Within PBEsol on HSE06 geometries, the complex formed by an interstitial Li atom and a Cd-on-Ga substitution in GaN (charge +1, spin 1/2, about Cs symmetry, nucleus: Ga with 4 N at 1.94 to 1.95 Å, 3.49 Å from the atom with the most spin) is found to have a quadrupole coupling eQVzz/h of ⁶⁹Ga of -1.04 MHz and a net spin on the atom (in its Voronoi cell) of -0.001 electrons.

Within DD-PBE0 on HSE06 geometries, a S-on-O substitution in beta-Ga2O3 (charge +3, spin 1/2, on the O site with 3 Ga at a mean 1.91 Å, about C1 symmetry, nucleus: Ga with 3 O at 1.78 to 1.81 Å and 1 S at 2.36 Å, 2.36 Å from the atom with the most spin) (remark: this charge is never the stable one) is found to have a quadrupole coupling eQVzz/h of ⁶⁹Ga of 63.6 MHz and a net spin on the atom (in its Voronoi cell) of -0.001 electrons.